Calculated properties

At the a learned potential, on slabs that it relaxed and DFT didn't level, CdIr2O6 in P-31m (face: (0 0 1)) shows a weighted surface energy ⟨γ⟩ from the Wulff construction (slabs optimised with an ML potential, not with DFT) of 1.08 J/m2, a surface area share of the dominant form in the equilibrium morphology (slabs relaxed by ML potential, not DFT) of 62 %, a flatness of the Wulff construction from slabs optimized with a machine-learned interatomic potential and not with DFT of 1.76, a Wulff shape elongation (MLIP-relaxed slabs, no DFT relaxation) of 1, a Wulff particle sphericity Ψ (surface slabs relaxed by a machine-learning force field, not DFT) of 0.89 and an A({001})/A$_{total}$ in the Wulff construction (slabs relaxed by MLIP only, not DFT) of 16.4 %.
At the a learned potential, on slabs that it relaxed and DFT didn't level, magnesium acetylide (MgC$_2$) in P4$_2$/mnm (face: (0 0 1)) shows a weighted surface energy ⟨γ⟩ from the Wulff construction (slabs optimised with an ML potential, not with DFT) of 0.72 J/m2, a surface area share of the dominant form in the equilibrium morphology (slabs relaxed by ML potential, not DFT) of 51 %, a flatness of the Wulff construction from slabs optimized with a machine-learned interatomic potential and not with DFT of 1.74, a Wulff shape elongation (MLIP-relaxed slabs, no DFT relaxation) of 1, a Wulff particle sphericity Ψ (surface slabs relaxed by a machine-learning force field, not DFT) of 0.86 and an A({001})/A$_{total}$ in the Wulff construction (slabs relaxed by MLIP only, not DFT) of 39.9 %.
According to a learned potential, on slabs that it relaxed and DFT didn't, RbC$_4$O$_3$N$_2$H$_4$Cl in P2$_1$/c has a weighted surface energy ⟨γ⟩ from the Wulff construction (slabs optimised with an ML potential, not with DFT) of 0.22 J/m2, a surface area share of the dominant form in the equilibrium morphology (slabs relaxed by ML potential, not DFT) of 25 %, a flatness of the Wulff construction from slabs optimized with a machine-learned interatomic potential and not with DFT of 1.62, a Wulff shape elongation (MLIP-relaxed slabs, no DFT relaxation) of 1.14 and a Wulff particle sphericity Ψ (surface slabs relaxed by a machine-learning force field, not DFT) of 0.88.
At the a learned potential, on slabs that it relaxed and DFT didn't level, Mn$_8$CaO$_{16}$ in Pc shows a weighted surface energy ⟨γ⟩ from the Wulff construction (slabs optimised with an ML potential, not with DFT) of 1.04 J/m2, a surface area share of the dominant form in the equilibrium morphology (slabs relaxed by ML potential, not DFT) of 25 %, a flatness of the Wulff construction from slabs optimized with a machine-learned interatomic potential and not with DFT of 1.06, a Wulff shape elongation (MLIP-relaxed slabs, no DFT relaxation) of 1.59 and a Wulff particle sphericity Ψ (surface slabs relaxed by a machine-learning force field, not DFT) of 0.89.
According to a learned potential, on slabs that it relaxed and DFT didn't, SnZrTe$_4$ in Cmc2$_1$ has a weighted surface energy ⟨γ⟩ from the Wulff construction (slabs optimised with an ML potential, not with DFT) of 0.336 J/m2, a surface area share of the dominant form in the equilibrium morphology (slabs relaxed by ML potential, not DFT) of 39 %, a flatness of the Wulff construction from slabs optimized with a machine-learned interatomic potential and not with DFT of 2.14, a Wulff shape elongation (MLIP-relaxed slabs, no DFT relaxation) of 1.71 and a Wulff particle sphericity Ψ (surface slabs relaxed by a machine-learning force field, not DFT) of 0.78.
According to a learned potential, on slabs that it relaxed and DFT didn't, YAlTeO6 in P-31c has a weighted surface energy ⟨γ⟩ from the Wulff construction (slabs optimised with an ML potential, not with DFT) of 1.55 J/m2, a surface area share of the dominant form in the equilibrium morphology (slabs relaxed by ML potential, not DFT) of 62 %, a flatness of the Wulff construction from slabs optimized with a machine-learned interatomic potential and not with DFT of 1.01, a Wulff shape elongation (MLIP-relaxed slabs, no DFT relaxation) of 1 and a Wulff particle sphericity Ψ (surface slabs relaxed by a machine-learning force field, not DFT) of 0.937.
According to a learned potential, on slabs that it relaxed and DFT didn't, Ca3Bi2O in Cmcm has a weighted surface energy ⟨γ⟩ from the Wulff construction (slabs optimised with an ML potential, not with DFT) of 0.683 J/m2, a surface area share of the dominant form in the equilibrium morphology (slabs relaxed by ML potential, not DFT) of 29 %, a flatness of the Wulff construction from slabs optimized with a machine-learned interatomic potential and not with DFT of 1.12, a Wulff shape elongation (MLIP-relaxed slabs, no DFT relaxation) of 1.03 and a Wulff particle sphericity Ψ (surface slabs relaxed by a machine-learning force field, not DFT) of 0.95.
At the a learned potential, on slabs that it relaxed and DFT didn't level, orthorhombic TiLa$_2$O$_5$ shows a weighted surface energy ⟨γ⟩ from the Wulff construction (slabs optimised with an ML potential, not with DFT) of 0.98 J/m2, a surface area share of the dominant form in the equilibrium morphology (slabs relaxed by ML potential, not DFT) of 56 %, a flatness of the Wulff construction from slabs optimized with a machine-learned interatomic potential and not with DFT of 1.22, a Wulff shape elongation (MLIP-relaxed slabs, no DFT relaxation) of 1.26 and a Wulff particle sphericity Ψ (surface slabs relaxed by a machine-learning force field, not DFT) of 0.878.